Simulation summary

A defect pair of a Ta atom occupying a Hf lattice site and a Mg atom occupying a Hf lattice site in orthorhombic hafnium oxide (Pca2$_{1}$, No. 29) (charge -2, spin 1/2, about C1 symmetry, nucleus: Hf with 7 O at 2.05 to 2.25 Å, 3.56 Å from the atom with the most spin) was studied in DD-PBE0 on HSE06 geometries (remark: hardly checked against measurements for such a metal; the electron may be partly the host's own; the isotropic part lacks core polarization), where its isotropic ¹⁷⁷Hf hyperfine coupling a equals 8.55 MHz and its axial ¹⁷⁷Hf hyperfine coupling b (A∥ = a + 2b) equals -0.26 MHz.